{"formula": "Ta₂AlC", "sg": "P6₃/mmc, no. 194", "case": "Sc diffusing by the vacancy mechanism, starting from Sc on Al's site and a vacancy of Al, whose lowest pair has Sc moved to Ta's site", "xc": "r²SCAN", "magnetic moment of Sc in the lowest-energy state [μ_B]": 0, "defect relaxation volume in the ground state [Å^3]": 6.2, "d_min(Sc-C) in the lowest-energy configuration [angstrom]": 2.24, "d_min(Sc-Al) in the lowest-energy configuration [angstrom]": 2.80}